tetragonal Si2O3F2 [I-42d] by DFT (r2SCAN) => atomic volume 25.5 Å^3/atom
ScAlO [P4/nmm] by DFT (PBE) => atomic volume 16.7 Å^3/atom